When an O atom (bonded to 2 In, 1 Ga and 1 Zn; 3.41 Å from the defect) at an O vacancy (charge 0; the missing O was bonded to 3 In and 1 Ga; nearest metals In at 1.7 Å, Ga at 1.8 Å, In at 2.4 Å, In at 2.6 Å and Zn at 3.3 Å) in reduced-density amorphous InGaZnO4 (ρ = 5.53 g cm⁻³) is calculated with LAK on r2SCAN geometries (remark: such values missed their lab check; a learned potential made the glass; the sign means little, as η is near 1), the ¹⁷O quadrupolar coupling constant C_Q is 1.43 MHz.

We ran r2SCAN with semicore states on an O atom (bonded to 3 Ga at 1.86 to 1.95 Å) (the highest in coupling of 3 such) in amorphous form of Ga2O3 (defect-free, melt-quenched sample 1) (remark: such values missed their lab check; a learned potential made the glass) and found that its ¹⁷O quadrupolar coupling constant C_Q is 6.25 MHz.

We ran r2SCAN on an O atom (bonded to 2 Ga and 2 Zn; 2.79 Å from the defect) at an O vacancy holding one H (charge -1; as H on metal; the missing O was bonded to 3 Ga; nearest metals Ga at 1.8 Å, Ga at 1.9 Å, Ga at 2.3 Å, Zn at 3.1 Å and Zn at 3.2 Å) in amorphous Ga-Zn oxide (Ga:Zn = 1:1) (remark: such values missed their lab check; a learned potential made the glass; metals trap two of the electrons, and in HSE06 such forms are almost never as stable as charge +1) and found that its ¹⁷O quadrupolar coupling constant C_Q is -2.46 MHz and its electric field gradient asymmetry parameter is 0.39.

We ran r2SCAN on an O atom (bonded to 1 In, 1 Ga and 1 Zn at 1.89 to 2.06 Å) in amorphous In-Ga-Zn oxide (In:Ga:Zn = 1:1:2) (defect-free, quenched sample 6) (remark: such values missed their lab check; a learned potential made the glass) and found that its ¹⁷O quadrupolar coupling constant C_Q is 3.57 MHz and its electric field gradient asymmetry parameter is 0.39.

We ran HSE06 on r2SCAN geometries on an O atom (bonded to 1 In, 1 Ga and 1 Zn; 3.86 Å from the defect) at interstitial H (charge -1; as a hydroxyl; nearest metals Ga at 2.4 Å, Zn at 2.7 Å, Ga at 2.8 Å, Zn at 2.8 Å and Zn at 3.0 Å) in amorphous In-Ga-Zn-O (In:Ga:Zn = 3:1:1) (remark: such values missed their lab check; a learned potential made the glass; it may ionize in a larger cell; metals trap two of the electrons, and in HSE06 such forms are almost never as stable as charge +1; includes a lasting rearrangement of the glass) and found that its ¹⁷O quadrupolar coupling constant C_Q is 4.00 MHz.

We ran LAK on r2SCAN geometries on an O atom (of a hydroxyl; neighbours Ga at 1.94 Å (which has 5 O), In at 2.18 Å (6 O), In at 2.54 Å (6 O); H at 1.022 Å; 1.02 Å from the defect) at interstitial H (charge +1; as a hydroxyl; nearest metals Ga at 2.4 Å, Ga at 2.5 Å, In at 2.5 Å, In at 2.6 Å and Ga at 3.1 Å) in indium gallium oxide (amorphous, 1 In per 1 Ga) (remark: such values missed their lab check; a learned potential made the glass) and found that its ¹⁷O quadrupolar coupling constant C_Q is -3.71 MHz and its electric field gradient asymmetry parameter is 0.29.

We ran r2SCAN on an O atom (bonded to 3 In and 1 Zn; 2.97 Å from the defect) at an O vacancy (charge +2; the missing O was bonded to 3 In and 2 Zn; nearest metals Zn at 2.2 Å, In at 2.4 Å, In at 2.4 Å, Zn at 2.4 Å and In at 2.6 Å) in indium zinc oxide (amorphous, 1 In per 2 Zn) (remark: such values missed their lab check; a learned potential made the glass) and found that its ¹⁷O quadrupolar coupling constant C_Q is 1.46 MHz and its electric field gradient asymmetry parameter is 0.34.

We ran r2SCAN on an O atom (bonded to 2 In and 1 Ga; 2.77 Å from the defect) at interstitial H (charge -1; as a hydroxyl; nearest metals In at 2.6 Å, In at 2.6 Å, Zn at 2.7 Å, Zn at 2.8 Å and Zn at 3.0 Å) in amorphous In-Ga-Zn-O (In:Ga:Zn = 2:1:2) (remark: such values missed their lab check; a learned potential made the glass; it may ionize in a larger cell; metals trap two of the electrons, and in HSE06 such forms are almost never as stable as charge +1; includes a lasting rearrangement of the glass) and found that its ¹⁷O quadrupolar coupling constant C_Q is 5.88 MHz and its electric field gradient asymmetry parameter is 0.11.

When an O atom (bonded to 3 In and 1 Zn; 2.56 Å from the defect) at an O vacancy (charge +2; the missing O was bonded to 1 In and 3 Zn; nearest metals Zn at 2.1 Å, In at 2.2 Å, Zn at 2.3 Å, Zn at 2.4 Å and In at 3.4 Å) in indium zinc oxide (amorphous, 1 In per 3 Zn) is calculated with HSE06 on r2SCAN geometries (remark: such values missed their lab check; a learned potential made the glass; includes a lasting rearrangement of the glass), the ¹⁷O quadrupolar coupling constant C_Q is -4.22 MHz.

When an O atom (bonded to 2 In and 1 Zn at 1.93 to 2.08 Å) in amorphous In-Ga-Zn oxide (In:Ga:Zn = 4:1:1) (defect-free, quenched sample 1) is calculated with HSE06 on r2SCAN geometries (remark: such values missed their lab check; a learned potential made the glass), the ¹⁷O quadrupolar coupling constant C_Q is 5.30 MHz.

We ran HSE06 on r2SCAN geometries on an O atom (bonded to 1 In and 3 Zn; 2.68 Å from the defect) at interstitial H (charge +1; as a hydroxyl; nearest metals Zn at 2.5 Å, Zn at 2.5 Å, In at 2.6 Å, Zn at 2.7 Å and In at 2.7 Å) in amorphous In-Ga-Zn-O (In:Ga:Zn = 1:1:4) (remark: such values missed their lab check; a learned potential made the glass; includes a lasting rearrangement of the glass) and found that its ¹⁷O quadrupolar coupling constant C_Q is 2.25 MHz.

We ran HSE06 on r2SCAN geometries on an O atom (bonded to 4 In; 2.73 Å from the defect) at interstitial H (charge -1; as a hydroxyl; nearest metals Zn at 2.0 Å, In at 2.4 Å, In at 2.7 Å, In at 2.7 Å and In at 3.0 Å) in amorphous In-Zn oxide (In:Zn = 1:1) (remark: such values missed their lab check; a learned potential made the glass; metals trap two of the electrons, and in HSE06 such forms are almost never as stable as charge +1) and found that its ¹⁷O quadrupolar coupling constant C_Q is -2.41 MHz.

We ran r2SCAN on an O atom (bonded to 3 In and 1 Ga; 2.83 Å from the defect) (the higher in coupling of 2 such) at an O vacancy holding one H (charge +1; as H on metal; the missing O was bonded to 4 In; nearest metals In at 2.0 Å, In at 2.3 Å, In at 2.6 Å, In at 2.7 Å and Ga at 3.4 Å) in amorphous In-Ga-Zn-O (In:Ga:Zn = 10:1:1) (remark: such values missed their lab check; a learned potential made the glass) and found that its ¹⁷O quadrupolar coupling constant C_Q is 2.92 MHz and its electric field gradient asymmetry parameter is 0.17.

When an O atom (bonded to 2 Ga and 1 Zn at 1.84 to 2.03 Å) (the lower in coupling of 2 such) in amorphous Ga-Zn oxide (Ga:Zn = 5:1) (defect-free, quenched sample 2) is calculated with r2SCAN with semicore states (remark: such values missed their lab check; a learned potential made the glass; the sign means little, as η is near 1), the ¹⁷O quadrupolar coupling constant C_Q is -5.33 MHz.

We ran r2SCAN on an O atom (bonded to 1 In, 1 Ga and 1 Zn; 3.07 Å from the defect) at an O vacancy holding two H (charge +2; as one H on metal and a hydroxyl; the missing O was bonded to 1 In, 1 Ga and 2 Zn; nearest metals Ga at 1.9 Å, Zn at 2.0 Å, Zn at 2.2 Å, In at 3.1 Å and Ga at 3.5 Å) in amorphous In-Ga-Zn oxide (In:Ga:Zn = 1:3:6) (remark: such values missed their lab check; a learned potential made the glass) and found that its ¹⁷O quadrupolar coupling constant C_Q is 4.42 MHz and its electric field gradient asymmetry parameter is 0.66.

We ran r2SCAN on an O atom (bonded to 4 Zn; 3.30 Å from the defect) at an O vacancy holding one H (charge -1; as H on metal; the missing O was bonded to 4 Zn; nearest metals Zn at 1.8 Å, Zn at 1.9 Å, Zn at 2.1 Å, Zn at 2.7 Å and Zn at 3.1 Å) in indium zinc oxide (amorphous, 1 In per 5 Zn) (remark: such values missed their lab check; a learned potential made the glass; it may ionize in a larger cell; metals trap two of the electrons, and in HSE06 such forms are almost never as stable as charge +1) and found that its ¹⁷O quadrupolar coupling constant C_Q is 1.82 MHz and its electric field gradient asymmetry parameter is 0.86.